Q: What does ωB97M-V/C-PCM//B3LYP-D4 give for Si–O bond rupture in SiH₃-OH on reaction with H₃PO₄ in aqueous medium (3 further explicit waters, etchant at 1 mol/L, associative path) (remark: this method missed its lab check; no saddle was found, so a constrained structure stands in for it)?
A: The Gibbs free energy of TS2 (Si–O bond cleavage) relative to the separated reactants at 25 °C is 28.2 kJ/mol.

Task: estimate the a collision-limit estimate on CCSD(T)//PBE0-D3(BJ) with Lindemann falloff result for the gas-phase reaction SiCl3N(C(CH3)(NCH(CH3)2))(CH(CH3)2) → SiCl3N(C(CH3)(NCHCH3))(CH(CH3)2) + CH3 (remark: not checked against measurements).
Answer: log10 of the upper limit to the rate constant in s⁻¹ at 300 °C in 100 Pa of N₂ -9.7

Q: What does r2SCAN+rVV10 give for the reaction Nb-O + H2O → Nb-OH + H-O of one molecule with one Nb-O bond in amorphous phase of Nb₂O₅ (at one 1.86 Å bond picked for a low transition state and for a low product, with the attacked Nb bonded to 5 O, and the leaving O to 2 Nb at an angle of 110° to the bond, at the transition state) (remark: a learned potential made the glass; other bonds change too; the attacked bond doesn't fully break)?
A: The Bader charge on the attacked Nb atom is 2.82 e, the Bader charge on the leaving O atom is -1.16 e, the Bader effective charge of the O atom originating from the molecule is -1.31 e and the partial charge (Bader) on the transferred H is 0.63 e.

Task: estimate the binary-encounter-Bethe (BEB) theory on Hartree-Fock orbitals with an ωB97M-V threshold result for gaseous LaCl2Br (name: bromodichlorolanthanum) (remark: not checked against measurements; Hartree-Fock's electronic state may differ from DFT's).
Answer: rate coefficient for ionization by electron impact (Maxwell–Boltzmann distribution, k_BT_e = 2 eV) 3.7e-16 m³/s, rate coefficient for ionization by electron impact (Maxwell–Boltzmann distribution, k_BT_e = 3 eV) 3.4e-15 m³/s, rate coefficient for ionization by electron impact (Maxwell–Boltzmann distribution, k_BT_e = 5 eV) 2.3e-14 m³/s and rate coefficient for ionization by electron impact (Maxwell–Boltzmann distribution, k_BT_e = 10 eV) 1.1e-13 m³/s

Task: estimate the r2SCAN + T-matrix and Boltzmann transport result for a substitutional boron impurity at the gallium site in ZB gallium(III) arsenide (neutral, 1e20 defects/cm³) (remark: this method missed its lab check).
Answer: mean phonon-defect scattering rate τ⁻¹ at 0.5 THz from the force-constant perturbation V_K alone 0.0079 ns⁻¹, mean phonon-defect scattering rate τ⁻¹ at 1 THz from the force-constant perturbation V_K alone 0.15 ns⁻¹, mean phonon-defect scattering rate τ⁻¹ at 1.5 THz from the force-constant perturbation V_K alone 1.4 ns⁻¹, mean phonon-defect scattering rate τ⁻¹ at 2 THz from the force-constant perturbation V_K alone 12 ns⁻¹, mean phonon-defect scattering rate τ⁻¹ at 3 THz from the force-constant perturbation V_K alone 57 ns⁻¹ and mean phonon-defect scattering rate τ⁻¹ at 4 THz from the force-constant perturbation V_K alone 4.3 ns⁻¹

Q: What does r2SCAN+rVV10 give for the reaction Si-N + H2O → Si-OH + H-N of one molecule with one Si-N bond in silicon-rich hydrogenated amorphous silicon nitride (SiN:H) with 13% H (modelled as Si52N56H16) (at one 1.71 Å bond picked as typical, with the attacked Si bonded to 4 N, and the leaving N to 3 Si at angles of 105° and 117° to the bond, with the molecule beside it, before it reacts) (remark: the glass is a bond-switching model)?
A: The distance between the attacked Si and the leaving N is 1.71 angstrom, the d(Si–O) between the attacked atom and the O from the molecule is 3.89 angstrom, the O–H distance (O from the molecule, H the transferred atom) is 0.97 angstrom and the N(leaving)–H(transferred) distance is 4.05 angstrom.

Task: estimate the ωB97M-V//ωB97X-D3(BJ) result for gas-phase dissociative attachment (e + Sn(NH₂)₄ → NH₂⁻ + Sn(NH₂)₃) (remark: not checked against measurements).
Answer: thermochemical reaction threshold ΔE(0 K) 2.47 eV

Q: What does transition-state theory on HSE06-D3(BJ)//r2SCAN+rVV10 give for the reaction SiH2Cl2(g) → SiH2Cl* + Cl* (dissociative adsorption) at two neighbouring atoms of a step's edge (bare Si and bare Si) on 2×1-reconstructed Si(001) with unrebonded SB steps, otherwise H-terminated (4.73 nm² cell) (remark: r2SCAN+rVV10 missed its lab check on barriers; a spin crossing wasn't calculated)?
A: The log₁₀ of the first-order rate constant for reaction from the adsorbed state, in s⁻¹, at 800 °C is 11.0 and the log₁₀ of the first-order rate constant for reaction from the adsorbed state, in s⁻¹, at 1000 °C is 11.2.